Computed values

When As₄CaCo₄La (101) (space group No. 123) (14.8 Å film) is calculated with vdW-DF2 (remark: doubtful: it includes the strain energy of another functional's geometry), the specific surface energy is 0.59 J/m2.
We ran LDA on SnV₈ (101) (space group No. 139) (11.5 Å film) (remark: doubtful: it includes the strain energy of another functional's geometry) and found that its specific surface energy is 2.63 J/m2.